| Formula | Symmetry | System | Theory | Remark | Result |
|---|---|---|---|---|---|
| WN | Pm-3m, cubic | interstitial Be | PBEsol on r2SCAN geometries | not checked against measurements | solution energy of Be relative to bulk Be -1.00 eV |
| Nb2N | P-31m | Ir on N's site, the lowest of the inequivalent sites | RPBE on r2SCAN geometries | not checked against measurements | defect formation energy of dissolved Ir, chemical potentials set by bulk Ir and N2 5.89 eV |
| additional rhodium atom in the amorphous LaAlO3 matrix | - | charge +1, Fermi level at mid-gap, mean over cells' lowest sites | r2SCAN+rVV10 on r2SCAN geometries | not checked against measurements; a learned potential made the glass | solution energy relative to bulk Rh 1.73 eV; solution energy with a gas-phase Rh atom as reference -4.06 eV |
| TaN | P-62m, hexagonal | Zr replacing Ta, the lowest of the inequivalent sites, rich limits set by the pure elements or spontaneous vacancies, ignoring other compounds | DFT (r2SCAN) | not checked against measurements; may not be converged with the cell's size | defect formation energy of dissolved Zr, Ta-rich chemical potentials, bulk Zr reference -1.45 eV; defect formation energy of dissolved Zr, N-rich chemical potentials, bulk Zr reference -4.15 eV |
| VN | P-6m2, hexagonal | Ge replacing N | DFT (r2SCAN) | not checked against measurements | defect formation energy of dissolved Ge, chemical potentials set by bulk Ge and N2 7.94 eV |
| MoN | Pnma, orthorhombic | La replacing Mo | DFT (r2SCAN) | not checked against measurements; the perfect host can distort, which makes this less sure | heat of solution of lanthanum (references: bulk La and bulk Mo) 1.93 eV |
| V2AlC | P63/mmc | interstitial Zn | RPBE on r2SCAN geometries | not checked against measurements | solution energy of Zn relative to bulk Zn 2.79 eV |
| RuSi | Pm-3m, cubic | Rh replacing Ru, rich limits set by the pure elements or spontaneous vacancies, ignoring other compounds | RPBE on r2SCAN geometries | not checked against measurements | defect formation energy of dissolved Rh, Ru-rich chemical potentials, bulk Rh reference -0.53 eV; defect formation energy of dissolved Rh, Si-rich chemical potentials, bulk Rh reference -1.00 eV |
| Ni2Si | Pnma, orthorhombic | interstitial Br, most stable site, Br taken from Br2 gas | PBEsol on rescaled r2SCAN geometries | not checked against measurements; the whole cell distorts with the interstitial, so it may depend much on the cell's size; the small cell strains the interstitial, raising its energy | dissolution energy neglecting zero-point vibrations 7.10 eV; zero-point-corrected dissolution energy (zero-point term from r²SCAN) 7.12 eV |
| an extra La atom in amorphous SiOₓ with x = 1.75 | - | charge +1, Fermi level at mid-gap, mean over cells' lowest sites | DFT (r2SCAN) | not checked against measurements; the glass is a bond-switching model | solution energy relative to bulk La -0.90 eV; solution energy with a gas-phase La atom as reference -4.83 eV |
| HfN | Fm-3m, cubic | Y replacing Hf | PBEsol on r2SCAN geometries | not checked against measurements | heat of solution of yttrium (references: bulk Y and bulk Hf) 0.04 eV |
| RuTi | Pm-3m, cubic | Sn replacing Ti, rich limits set by the pure elements or spontaneous vacancies, ignoring other compounds | RPBE on r2SCAN geometries | not checked against measurements | defect formation energy of dissolved Sn, Ru-rich chemical potentials, bulk Sn reference -0.54 eV; defect formation energy of dissolved Sn, Ti-rich chemical potentials, bulk Sn reference 0.94 eV |